Q: What does DFT-r2SCAN give for O_i at the ZrSi2(010)/Si(001) interface (1.69 × 10¹⁴ atoms per square centimeter) (remark: an idealized interface; this method failed its lab check)?
A: The n-type SBH modulation by the interfacial dopant, relative to the undoped contact is -0.05 eV.

Q: What does DFT-r2SCAN give for InP(001) contacted by Ca?
A: The interface energy per unit area is -2.88 J/m².

Q: What does r²SCAN with HSE06 band edges give for AlGaSb2(001) contacted by V2Ga5 (remark: this method failed its lab check)?
A: The n-type Schottky barrier is 0.56 eV and the p-type Schottky barrier is 0.29 eV.

Task: estimate the r²SCAN+rVV10 with HSE06 band edges result for Fm-3m TaC(100) on R-3m Cs2O(0001) (remark: this method failed a lab check: a barrier's change between two metals on one substrate).
Answer: n-type Schottky barrier 1.73 eV and p-type Schottky barrier 0.54 eV

Q: What does r²SCAN+rVV10 give for SrTl(110)/MoO3(100) (remark: this method failed a lab check: work of separation)?
A: The ideal work of separation (W_sep) is 2.37 J/m².

Task: estimate the a dielectric-dependent hybrid with spin–orbit coupling result for PbSn0.75Ti0.25O3/LaInO3 on PbSn0.75Ti0.25O3(001).
Answer: valence band discontinuity ΔEv (positive if higher in PbSn0.75Ti0.25O3) 0.304 eV, calculated energy gap of PbSn0.75Ti0.25O3 3.455 eV and calculated energy gap of LaInO3 4.898 eV

Q: What does DFT-r2SCAN give for ScAs on AlN(0001)?
A: The interface energy per unit area is 2.24 J/m².

Q: What does r²SCAN+rVV10 with HSE06 band edges give for BaAgSb(10-12) covered by tetragonal YSi2(101) (remark: this method failed a lab check: a barrier's change between two metals on one substrate)?
A: The n-type Schottky barrier is 0.36 eV and the p-type Schottky barrier is 0.00 eV.